r2SCAN+rVV10 run on mercury(II) oxide (I4/m, No. 87) finished: formation energy from the elements = -0.3 eV/atom [measured: HgO (Pnma): formation enthalpy -90.71 kJ/mol, or -0.4701 eV/atom (298 K, red form)]
DFT-HSE06 run on NaLuSe2 (R-3m) finished: formation energy from the elements = -1.9 eV/atom